compound & symmetry & theory & configurational energy relative to the ordered Cm structure containing 39% unlike pairs [meV/atom] \\
\hline
orthorhombic MgZn$_{2}$O$_{3}$ & Imm2 & PBE & -3.016 \\